## Zn3GaCu2 (P-4m2)
r2SCAN results
formation energy: 0.03 eV per atom